r²SCAN gives DyIn3O6 (Pcca) a mass per unit volume of 7.39 g/cm3 and an E_compound − E_competing phases of 22 meV atom⁻¹. r²SCAN predicts that orthorhombic Cr2N (Pbcn, No. 60) has a mass per unit volume of 6.26 g/cm3, an E_compound − E_competing phases of 127 meV atom⁻¹, a cohesive energy of 4.37 eV/atom and a DOS at the Fermi level of 0.15 per eV per atom. In the lab, Cr2N (hexagonal, P-31m) shows a density of 6.51 g/cm³ (theoretical) and a cohesive energy of 4.78 eV per atom (atomization enthalpy at 298 K, thermochemical cycle). r²SCAN predicts that cubic CaCl2 (Pa-3, No. 205) has a mass per unit volume of 2.38 g/cm3, an E_compound − E_competing phases of 20 meV atom⁻¹ and a cohesive energy of 4.26 eV/atom. Measurements on CaCl2 (Pnnm) find a cohesive energy of 4.23 eV per atom. Measurements on CaCl2 (hydrophilite, Pnnm) find a density of 2.15 g/cm³. r²SCAN predicts that cubic Cs2Mo3Te4 (Pm-3m, No. 221) has a mass per unit volume of 5.37 g/cm3, an E_compound − E_competing phases of 122 meV atom⁻¹ and a cohesive energy of 3.64 eV/atom.